Computed values

| crystal | space group | case | theory | remark | result |
|---|---|---|---|---|---|
| 4H-SiC | - | aluminum atom occupying a silicon lattice site complexed with an aluminum atom occupying a silicon lattice site (Al_Si–Al_Si), on the quasi-cubic site of Si and the quasi-cubic site of Si, net spin 2 μB at charge 0 and 1 μB at charge -1, in a metastable form at charge -1 | HISS | the spin is unsure; from an extrapolated curve; such values missed their lab check | relaxation energy in charge state 0, from the equilibrium geometry of charge state -1 0.14 eV; S (q = 0, from the q = -1 geometry) 1.9 |
| diamond cubic Si | Fd-3m | C on Si's site next to interstitial F, net spin 0 μB at charge +1 and 1 μB at charge 0 | hybrid DFT (HSE06) | one charge is never the lowest (negative U); from an extrapolated curve; such values missed their lab check | relaxation energy in charge state 0, from the equilibrium geometry of charge state +1 0.10 eV; S (q = 0, from the q = +1 geometry) 4.3 |
| wurtzite AlN | P63mc | As on N's site, net spin 1 μB at charge +1 and 0 μB at charge 0 | DFT (r2SCAN) | such values missed their lab check | relaxation energy in charge state +1, from the equilibrium geometry of charge state 0 0.63 eV; S (q = +1, from the q = 0 geometry) 12; effective phonon energy ħΩ in charge state +1, along the +1/0 configuration coordinate 40 meV; relaxation energy in charge state 0, from the equilibrium geometry of charge state +1 0.78 eV; S (q = 0, from the q = +1 geometry) 13; effective phonon energy ħΩ in charge state 0, along the +1/0 configuration coordinate 50 meV |
| monoclinic HfO₂ | P2₁/c | nitrogen atom occupying an oxygen lattice site complexed with a nitrogen atom occupying an oxygen lattice site (N_O–N_O), on the O site with 4 Hf neighbours at a mean 2.20 Å and the O site with 4 Hf neighbours at a mean 2.20 Å, net spin 1 μB at charge -1 and 0 μB at charge -2, in a metastable form at charge -2 | hybrid DFT (HSE06) | one charge is never the lowest (negative U); the pair isn't bound at some charges; such values missed their lab check | relaxation energy in charge state -1, from the equilibrium geometry of charge state -2 1.00 eV; S (q = -1, from the q = -2 geometry) 30; effective phonon energy ħΩ in charge state -1, along the -1/-2 configuration coordinate 27 meV; relaxation energy in charge state -2, from the equilibrium geometry of charge state -1 1.16 eV; S (q = -2, from the q = -1 geometry) 32; effective phonon energy ħΩ in charge state -2, along the -1/-2 configuration coordinate 31 meV |
| θ-Al₂O₃ | C2/m | fluorine atom occupying an oxygen lattice site (F_O), on the O site with 3 Al neighbours at a mean 1.79 Å, net spin 1 μB at charge 0 and 0 μB at charge -1, in a metastable form at charge -1 | HISS | one charge is never the lowest (negative U); such values missed their lab check | relaxation energy in charge state 0, from the equilibrium geometry of charge state -1 2.05 eV; S (q = 0, from the q = -1 geometry) 46; effective phonon energy ħΩ in charge state 0, along the 0/-1 configuration coordinate 40 meV; relaxation energy in charge state -1, from the equilibrium geometry of charge state 0 1.82 eV; S (q = -1, from the q = 0 geometry) 38; effective phonon energy ħΩ in charge state -1, along the 0/-1 configuration coordinate 42 meV |
| wurtzite GaN | - | sulfur atom occupying a nitrogen lattice site complexed with interstitial hydrogen (S_N–Hᵢ), net spin 1 μB at charge +1 and 0 μB at charge 0, in a metastable form at charge +1 | DFT (r2SCAN) | one charge is never the lowest (negative U); the pair isn't bound at some charges; such values missed their lab check | relaxation energy in charge state +1, from the equilibrium geometry of charge state 0 0.66 eV; S (q = +1, from the q = 0 geometry) 16; effective phonon energy ħΩ in charge state +1, along the +1/0 configuration coordinate 37 meV; relaxation energy in charge state 0, from the equilibrium geometry of charge state +1 0.92 eV; S (q = 0, from the q = +1 geometry) 18; effective phonon energy ħΩ in charge state 0, along the +1/0 configuration coordinate 48 meV |